1. bare, unpassivated (111) Cu2O, surface Cu atom (bonded to H and 2 O; 0.6 Å below the adsorbate-free surface's top heavy atom) beside reacted SiH4 (split into SiH3 (on Cu and O) and H (on Cu)), surface coverage 0.81 nm⁻²: PBEsol ΔSCF on r2SCAN+rVV10 geometries (remark: its lab check passed, but had no case like this; another termination may be more stable; the surface is metastable, as it has a lower form; includes a rearrangement of the slab; other products may be lower; less sure for a transition metal in a compound) XPS chemical shift of Cu 2p3/2 from the substrate component 0.20 eV